{"compound": "C7H14ClNO2", "space_group": "P2_1/m", "method": "r2SCAN+rVV10 shifted to the HSE06 gap", "refractive index at 589 nm for light polarized along b": 1.60, "refractive index along the c axis at 589 nm": 1.65, "n(589 nm) for E ⊥ bc": 1.65}
{"compound": "V3Ni6Al", "space_group": "P2_1/m", "method": "r²SCAN", "net spin moment [μB per atom]": 0.0}